{"compound": "wet-etch step in which HF in water breaks the Ge-O bond of the GeO₂ cluster model Ge(OH)₃-OGe(OH)₃", "system": "no further explicit waters, etchant at 1 mol/L, associative path", "method": "LC-ωPBE-D3(BJ)/SMD//B3LYP-D4", "remark": "this method missed its lab check; the change with temperature is unreliable", "common logarithm of the transition-state theory (TST) rate per bond per second in 1 molar etchant at 80 °C": 2.3}
{"compound": "Si(110) surface with each topmost Si atom bonded to one H atom", "system": "etch step (*Si)(*SiH)Si(OH)2 + H2O(g) → (*SiH)Si(OH)3 + *SiH (H2O breaking the Si-Si back bond; once the site has reacted with 1 H2O), 1.25 nm² cell", "method": "transition-state theory on HSE06-D3(BJ)//r2SCAN+rVV10", "remark": "r2SCAN+rVV10 missed its lab check on barriers", "log10(r/s⁻¹) for barrier crossing per vacant site from the gas at 1 Torr and 25 °C": -9.2, "log10(r/s⁻¹) for barrier crossing per vacant site from the gas at 1 Torr and 250 °C": -4.0, "log10(r/s⁻¹) for barrier crossing per vacant site from the gas at 1 Torr and 600 °C": -1.1, "log₁₀[k(25 °C)/s⁻¹] for reaction from the adsorbed complex": -5.9, "log₁₀[k(250 °C)/s⁻¹] for reaction from the adsorbed complex": 2.2, "log₁₀[k(600 °C)/s⁻¹] for reaction from the adsorbed complex": 6.5}
{"compound": "a-HfO₂ on a-In₃GaZn₂O₈", "system": "O atom (bonded to 1 H at 1.00 Å, 2 Hf at 2.12 to 2.56 Å and 1 Zn at 2.17 Å; bonded to the added H; 1.0 Å into the amorphous HfO2 from the interface) at Al on In's site with added H (charge +1; 0.6 Å into the amorphous In3GaZn2O8 from the interface) in a stack", "method": "r2SCAN ΔSCF on HSE06 geometries", "remark": "atoms' shifts narrowly missed their lab check; one small model of the interface", "XPS binding-energy shift of O 1s from the same atom's defect-free value [eV]": 1.72}
{"compound": "the reaction CH3CHCH2* → CH2CHCH2* + H* on Si-terminated IrSi(011) (axes b < a < c) precovered with 5.1 Cl per nm²", "system": "1.57 nm² cell", "method": "harmonic transition-state theory on rev-vdW-DF2", "remark": "this method missed its lab check on clean surfaces' barriers; the layer rearranges into a higher form than its reference, and a lower one may exist", "log10 of the rate constant of the forward reaction in s⁻¹ at 200 °C": 9.4, "log10 of the rate constant of the forward reaction in s⁻¹ at 300 °C": 10.1, "log10 of the rate constant of the forward reaction in s⁻¹ at 400 °C": 10.5, "lg(k_rev/s⁻¹) at 300 °C, site-normalised, unit coverages": 9.1}